Q: What does r2SCAN+rVV10 give for amorphous Al19.8Zr16.8O63.4 (remark: a learned potential made the glass)?
A: The density (d) is 4.495 g/cm^3, the E is 154 GPa, the average cation coordination number is 5.59, the mean bond distance is 1.993 Å and the formation energy is -3.44 eV/atom.

Task: estimate the r2SCAN+rVV10 result for amorphous Hf20.3Ti13O66.7 (remark: a learned potential made the glass).
Answer: density (d) 7.487 g/cm^3, E 146 GPa, average cation coordination number 6.13, mean bond distance 2.046 Å and formation energy -3.57 eV/atom

Q: What does r2SCAN+rVV10 give for amorphous Al22Zr9.7Hf3.7Y1.9O62.7 (remark: a learned potential made the glass)?
A: The density (d) is 4.734 g/cm^3, the E is 146 GPa, the average cation coordination number is 5.39, the mean bond distance is 1.981 Å and the formation energy is -3.42 eV/atom.

Q: What does a learned potential give for amorphous Sr17.3Al13.5Si6.3La5.1O57.8?
A: The mass per unit volume is 3.991 g/cm^3, the atomic number density is 65.21 atoms/nm³ and the average cation coordination number is 5.444.

Q: What does r2SCAN+rVV10 give for amorphous In21Al14.1Ga3.2Zn2O59.6 (remark: a learned potential made the glass)?
A: The density (d) is 5.358 g/cm^3, the E is 105 GPa, the average cation coordination number is 4.92, the mean bond distance is 2.005 Å and the formation energy is -2.27 eV/atom.

Task: estimate the DFT (r2SCAN) result for amorphous Co39Fe38B13W10 (remark: a learned potential made the glass).
Answer: density (d) 9.584 g/cm^3, mean number of nearest neighbours 12.4, mean bond distance 2.514 Å and formation energy 0.111 eV/atom

Q: What does r2SCAN+rVV10 give for amorphous Zr73La21Ti6 oxide (remark: a learned potential made the glass)?
A: The density (d) is 5.532 g/cm^3, the E is 123 GPa, the average cation coordination number is 6.51, the mean bond distance is 2.209 Å and the formation energy is -3.68 eV/atom.

Q: What does DFT (r2SCAN) give for amorphous CoNbSi (atomic ratio Co:Nb:Si = 73:16:11) (remark: a learned potential made the glass)?
A: The density (d) is 8.441 g/cm^3, the mean number of nearest neighbours is 12.4, the mean bond distance is 2.578 Å and the formation energy is -0.0418 eV/atom.

Q: What does r2SCAN+rVV10 give for amorphous Zn17.9Ga13.9In11.8O56.4 (remark: a learned potential made the glass)?
A: The density (d) is 5.815 g/cm^3, the E is 102 GPa, the average cation coordination number is 4.66, the mean bond distance is 2.013 Å and the formation energy is -1.77 eV/atom.

Task: estimate the r2SCAN+rVV10 result for amorphous Si–Al–O–N (34.5 at.% Si, 3 at.% Al, 40.6 at.% O and 21.9 at.% N) (remark: a learned potential made the glass).
Answer: density (d) 2.622 g/cm^3, E 129 GPa, average cation coordination number 3.98, mean bond distance 1.685 Å and formation energy -2.20 eV/atom

Q: What does r2SCAN+rVV10 give for amorphous Hf95Zr5 oxide (remark: a learned potential made the glass)?
A: The density (d) is 9.328 g/cm^3, the E is 145 GPa, the average cation coordination number is 6.51, the mean bond distance is 2.107 Å and the formation energy is -3.73 eV/atom.

Task: estimate the r2SCAN+rVV10 result for amorphous Ta25.3Ti3.8O70.9 (remark: a learned potential made the glass).
Answer: density (d) 7.235 g/cm^3, E 102 GPa, average cation coordination number 5.74, mean bond distance 1.959 Å and formation energy -3.05 eV/atom

Task: estimate the a learned potential result for amorphous Si–Al–Sr–O–N (21.6 at.% Si, 9.9 at.% Al, 6.5 at.% Sr, 57.1 at.% O and 5 at.% N).
Answer: mass per unit volume 2.851 g/cm^3, atomic number density 70.88 atoms/nm³ and average cation coordination number 4.538

Q: What does r2SCAN+rVV10 give for amorphous Al–Sr–Si–O–N (29.6 at.% Al, 7 at.% Sr, 4.5 at.% Si, 56 at.% O and 2.9 at.% N) (remark: a learned potential made the glass)?
A: The density (d) is 3.246 g/cm^3, the E is 105 GPa, the average cation coordination number is 4.64, the mean bond distance is 1.979 Å and the formation energy is -3.11 eV/atom.

Q: What does r2SCAN+rVV10 give for amorphous In18.1Sn9.2W6.8O65.9 (remark: a learned potential made the glass)?
A: The density (d) is 6.857 g/cm^3, the E is 102 GPa, the average cation coordination number is 5.67, the mean bond distance is 2.071 Å and the formation energy is -1.90 eV/atom.

Q: What does r2SCAN+rVV10 give for amorphous Ta36Hf22Zr22Ti20 oxide (remark: a learned potential made the glass)?
A: The density (d) is 7.009 g/cm^3, the E is 119 GPa, the average cation coordination number is 5.97, the mean bond distance is 2.035 Å and the formation energy is -3.36 eV/atom.